First-principles data

ZnMnInS4 in Imma, no. 74
functional: r2SCAN meta-GGA
avg. on-site spring constant k of Zn: 84 N/m
avg. on-site spring constant k of Mn: 123 N/m
avg. on-site spring constant k of In: 131 N/m
avg. on-site spring constant k of S: 116 N/m

BaPb2(CO3)2F2 in R-3m, no. 166
functional: r²SCAN+rVV10
avg. on-site spring constant k of Ba: 77 N/m
avg. on-site spring constant k of Pb: 126 N/m
avg. on-site spring constant k of C: 877 N/m
avg. on-site spring constant k of O: 375 N/m
avg. on-site spring constant k of F: 65 N/m

BaMgSn in Pnma
functional: r2SCAN meta-GGA
avg. on-site spring constant k of Ba: 53 N/m
avg. on-site spring constant k of Mg: 51 N/m
avg. on-site spring constant k of Sn: 67 N/m

Ni3Se4O10Cl2 in C2/m, no. 12
functional: r²SCAN+U
avg. on-site spring constant k of Ni: 157 N/m
avg. on-site spring constant k of Se: 521 N/m
avg. on-site spring constant k of Cl: 92 N/m
avg. on-site spring constant k of O: 234 N/m

olivine-type calcium orthogermanate
functional: r2SCAN meta-GGA
avg. on-site spring constant k of Ca: 141 N/m
avg. on-site spring constant k of Ge: 584 N/m
avg. on-site spring constant k of O: 216 N/m

NaFe(SeO4)2 in C2/m, no. 12
functional: r²SCAN+U
avg. on-site spring constant k of Na: 36 N/m
avg. on-site spring constant k of Fe: 238 N/m
avg. on-site spring constant k of Se: 924 N/m
avg. on-site spring constant k of O: 267 N/m

Y4Te2SeS4 in C2/m
functional: r²SCAN+rVV10
avg. on-site spring constant k of Y: 127 N/m
avg. on-site spring constant k of Te: 89 N/m
avg. on-site spring constant k of Se: 70 N/m
avg. on-site spring constant k of S: 122 N/m

KGd(SO4)2·H2O in P2_1/c, no. 14
functional: r2SCAN meta-GGA
avg. on-site spring constant k of K: 29 N/m
avg. on-site spring constant k of Gd: 226 N/m
avg. on-site spring constant k of H: 281 N/m
avg. on-site spring constant k of S: 1245 N/m
avg. on-site spring constant k of O: 387 N/m

ordered CdTe0.5S0.5 in R3m, no. 160
functional: r²SCAN+rVV10
avg. on-site spring constant k of Cd: 85 N/m
avg. on-site spring constant k of Te: 120 N/m
avg. on-site spring constant k of S: 103 N/m

Na4BiIn3S8 in R-3m, no. 166
functional: r2SCAN meta-GGA
avg. on-site spring constant k of Na: 32 N/m
avg. on-site spring constant k of Bi: 129 N/m
avg. on-site spring constant k of In: 106 N/m
avg. on-site spring constant k of S: 91 N/m

Sc4GeTe4 in C2/m
functional: r²SCAN+rVV10
avg. on-site spring constant k of Sc: 100 N/m
avg. on-site spring constant k of Ge: 125 N/m
avg. on-site spring constant k of Te: 96 N/m

CaAl2Se4 in Cccm, no. 66
functional: r²SCAN+rVV10
avg. on-site spring constant k of Ca: 43 N/m
avg. on-site spring constant k of Al: 177 N/m
avg. on-site spring constant k of Se: 127 N/m

TlAuCl4 (thallium tetrachloroaurate) in C2/c, no. 15
functional: r²SCAN+rVV10
avg. on-site spring constant k of Tl: 21 N/m
avg. on-site spring constant k of Au: 306 N/m
avg. on-site spring constant k of Cl: 93 N/m

NaC3H2O3N3·H2O in P-1, no. 2
functional: r²SCAN+rVV10
avg. on-site spring constant k of Na: 59 N/m
avg. on-site spring constant k of C: 897 N/m
avg. on-site spring constant k of O: 472 N/m
avg. on-site spring constant k of N: 740 N/m
avg. on-site spring constant k of H: 249 N/m

CaCrP2O7 in P-1, no. 2
functional: r²SCAN+U
avg. on-site spring constant k of Ca: 126 N/m
avg. on-site spring constant k of Cr: 191 N/m
avg. on-site spring constant k of P: 1024 N/m
avg. on-site spring constant k of O: 360 N/m

Ag2TeSeS2 in Cc, no. 9
functional: r²SCAN+rVV10
avg. on-site spring constant k of Ag: 44 N/m
avg. on-site spring constant k of Te: 172 N/m
avg. on-site spring constant k of Se: 99 N/m
avg. on-site spring constant k of S: 102 N/m

Co5FeS8 in F-43m
functional: r2SCAN meta-GGA
avg. on-site spring constant k of Co: 222 N/m
avg. on-site spring constant k of Fe: 151 N/m
avg. on-site spring constant k of S: 179 N/m

rock-salt calcium polonide
functional: r²SCAN+rVV10
avg. on-site spring constant k of Ca: 56 N/m
avg. on-site spring constant k of Po: 67 N/m

Nd2MgCu2 in P4/mbm, no. 127
functional: r2SCAN meta-GGA
avg. on-site spring constant k of Nd: 71 N/m
avg. on-site spring constant k of Mg: 46 N/m
avg. on-site spring constant k of Cu: 52 N/m

BiCd2SbO6 in R3, no. 146
functional: r2SCAN meta-GGA
avg. on-site spring constant k of Bi: 180 N/m
avg. on-site spring constant k of Cd: 134 N/m
avg. on-site spring constant k of Sb: 509 N/m
avg. on-site spring constant k of O: 165 N/m

ZnNiCoF6 in P-31c
functional: r²SCAN+U
avg. on-site spring constant k of Zn: 183 N/m
avg. on-site spring constant k of Ni: 201 N/m
avg. on-site spring constant k of Co: 216 N/m
avg. on-site spring constant k of F: 117 N/m

BaMnAsF in P4/nmm, no. 129
functional: r2SCAN meta-GGA
avg. on-site spring constant k of Ba: 92 N/m
avg. on-site spring constant k of Mn: 99 N/m
avg. on-site spring constant k of As: 109 N/m
avg. on-site spring constant k of F: 61 N/m

stannite CZTS
functional: r2SCAN meta-GGA
avg. on-site spring constant k of Cu: 62 N/m
avg. on-site spring constant k of Zn: 101 N/m
avg. on-site spring constant k of Sn: 206 N/m
avg. on-site spring constant k of S: 147 N/m

AgCrZrS4 in P2/m, no. 10
functional: r2SCAN meta-GGA
avg. on-site spring constant k of Ag: 34 N/m
avg. on-site spring constant k of Cr: 152 N/m
avg. on-site spring constant k of Zr: 157 N/m
avg. on-site spring constant k of S: 126 N/m